Computed values

We ran HSE06 on a (010) slab of palladium gold antimonide Pd6AuSb2 (space group C2/m) (6.2 Å thin film) and found that its density of states N(E) averaged over approximately EF ± 0.2 eV is 0.316 states/eV per atom.

We ran r2SCAN on a (110) slab of Ba-Ga-Bi compound Ba5Ga2Bi5 (space group C2/m) (9.0 Å thin film) and found that its density of states N(E) averaged over approximately EF ± 0.2 eV is 0.320 states/eV per atom.

When the (100) surface of CrP2 (space group C2/m) (7.1 Å film) is calculated with PBEsol, the density of states N(E) averaged over approximately EF ± 0.2 eV is 0.576 states/eV per atom.

We ran PBEsol on a (0001) slab of Ag-Cu compound Ag2Cu5 (space group R-3m) (14.8 Å thin film) and found that its density of states N(E) averaged over approximately EF ± 0.2 eV is 0.309 states/eV per atom.

We ran r2SCAN+SOC on the (101) surface of Ta4Pt5Zn (space group P4/mmm) (8.3 Å film) and found that its density of states N(E) averaged over approximately EF ± 0.2 eV is 0.627 states/eV per atom.

When a (101) slab of strontium manganese antimonide SrMnSb2 (space group P4/nmm) (8.1 Å thin film) is calculated with HSEsol (remark: not the ground state), the density of states N(E) averaged over approximately EF ± 0.2 eV is 0.288 states/eV per atom, the degree of spin polarisation around EF is 3.58 % and the maximum local spin moment is 3.760 Bohr magnetons.

When a sheet of Ti2STe3 (space group Pm) (1 layer) is calculated with r2SCAN+D3(BJ), the density of states N(E) averaged over approximately EF ± 0.2 eV is 0.332 states/eV per atom.

We ran r2SCAN on a (0001) slab of Ni-Fe compound Ni3Fe (space group P63/mmc) (8.0 Å thin film) and found that its density of states N(E) averaged over approximately EF ± 0.2 eV is 0.666 states/eV per atom, its degree of spin polarisation around EF is -57.18 % and its maximum local spin moment is 3.250 Bohr magnetons.

When a (110) slab of Zr-Cu-Ga compound ZrCu2Ga (space group Fm-3m) (8.7 Å thin film) is calculated with r2SCAN+SOC, the density of states N(E) averaged over approximately EF ± 0.2 eV is 0.404 states/eV per atom.

When a (11-20) slab of scandium nitride Sc2N (space group R-3m) (8.0 Å thin film) is calculated with HSE06, the density of states N(E) averaged over approximately EF ± 0.2 eV is 0.704 states/eV per atom.

When a (11-20) slab of molybdenum cobalt silicide MoCo3Si5 (space group P3m1) (3.8 Å thin film) is calculated with MGGAC, the density of states N(E) averaged over approximately EF ± 0.2 eV is 0.513 states/eV per atom.

We ran PBEsol on a slab cut parallel to the (100) plane of Ru-Rh compound Ru5Rh (~12 Å slab cut parallel to {10-11} of the hexagonal parent structure, with Ni occupying the outermost Ru sites) and found that its density of states N(E) averaged over approximately EF ± 0.2 eV is 1.202 states/eV per atom.

We ran LDA on CuGaAl (space group P4/nmm) and found that its density of states N(E) averaged over approximately EF ± 0.2 eV is 0.289 states/eV per atom.

When La2YRhPd2Sn3 (space group Amm2) is calculated with optB86b-vdW, the density of states N(E) averaged over approximately EF ± 0.2 eV is 0.486 states/eV per atom.

When a (101) slab of Nb-Ru-Al compound Nb2Ru3Al (space group P4/mmm) (11.7 Å thin film) is calculated with BEEF-vdW, the density of states N(E) averaged over approximately EF ± 0.2 eV is 0.654 states/eV per atom.

We ran r2SCAN+D3(BJ)-ATM on a (0001) slab of titanium aluminide (space group R-3m) (9.1 Å thin film) and found that its density of states N(E) averaged over approximately EF ± 0.2 eV is 0.405 states/eV per atom.

We ran r2SCAN+SOC on a (100) slab of Mg-La-Cu-Ga compound MgLaCuGa2 (space group I-4m2) (8.5 Å thin film) and found that its density of states N(E) averaged over approximately EF ± 0.2 eV is 0.457 states/eV per atom.

We ran WC on a (100) slab of Mn-Fe compound MnFe8 (space group I4/mmm) (8.4 Å thin film) and found that its density of states N(E) averaged over approximately EF ± 0.2 eV is 1.468 states/eV per atom, its degree of spin polarisation around EF is -4.86 % and its maximum local spin moment is 2.762 Bohr magnetons.

We ran N12 on the (110) surface of Ta2Nb5 (space group I4/mmm) (9.3 Å film) and found that its density of states N(E) averaged over approximately EF ± 0.2 eV is 1.390 states/eV per atom.

We ran N12 on the V-W-Pd compound VWPd4 (space group P4/mmm) and found that its density of states N(E) averaged over approximately EF ± 0.2 eV is 0.908 states/eV per atom.

We ran rev-vdW-DF2 on a (10-10) slab of Zr-Ir-Rh-Ga compound Zr3Ir2RhGa3 (space group P-62m) (18.6 Å thin film) (remark: doubtful) and found that its density of states N(E) averaged over approximately EF ± 0.2 eV is 0.589 states/eV per atom.

When Pt5Cu (space group C2/m) is calculated with HSE12s, the density of states N(E) averaged over approximately EF ± 0.2 eV is 0.721 states/eV per atom.

We ran LDA on a (100) slab of RuLaAsO (space group P4/nmm) (8.2 Å thin film) and found that its density of states N(E) averaged over approximately EF ± 0.2 eV is 0.476 states/eV per atom.

We ran r2SCAN+SOC on a (100) slab of W-Mo compound WMo10 (space group C2/m) (4.8 Å thin film) and found that its density of states N(E) averaged over approximately EF ± 0.2 eV is 0.964 states/eV per atom.

We ran LDA on the (110) surface of Pt4Ni (space group I4/m) (4.3 Å film) and found that its density of states N(E) averaged over approximately EF ± 0.2 eV is 2.293 states/eV per atom, its degree of spin polarisation around EF is -17.03 % and its maximum local spin moment is 0.705 Bohr magnetons.

When a (101) slab of barium iron silicide BaFe2Si2 (space group I4/mmm) (7.6 Å thin film) is calculated with HSE06, the density of states N(E) averaged over approximately EF ± 0.2 eV is 0.222 states/eV per atom, the degree of spin polarisation around EF is 11.79 % and the maximum local spin moment is 2.958 Bohr magnetons.

When a two-dimensional crystal of nickel bismuth sulfide Ni2BiS (space group Pmma) (1 layer thick) is calculated with vdW-DF2, the density of states N(E) averaged over approximately EF ± 0.2 eV is 0.549 states/eV per atom.

We ran HSE06 on a (100) slab of AuAsTe (space group C2/m) (11.9 Å thin film) (remark: doubtful) and found that its density of states N(E) averaged over approximately EF ± 0.2 eV is 0.352 states/eV per atom.

We ran r2SCAN on a (110) slab of vanadium titanium silicide VTiSi4 (space group F222) (4.0 Å thin film) and found that its density of states N(E) averaged over approximately EF ± 0.2 eV is 0.668 states/eV per atom.

We ran HSE06 on a (11-20) slab of lutetium lanthanum oxide LuLaO2 (space group R-3m) (5.1 Å thin film) and found that its density of states N(E) averaged over approximately EF ± 0.2 eV is 0.332 states/eV per atom.

We ran HSE06 on the (11-20) surface of Hf2InC (space group R3m) (4.9 Å film) and found that its density of states N(E) averaged over approximately EF ± 0.2 eV is 0.518 states/eV per atom.

When a (10-10) film of Sc2Co3Al (about 9 Å thick (on the ordered crystal's own axes)) is calculated with GAM, the density of states N(E) averaged over approximately EF ± 0.2 eV is 1.425 states/eV per atom, the degree of spin polarisation around EF is -50.25 % and the maximum local spin moment is 1.356 Bohr magnetons.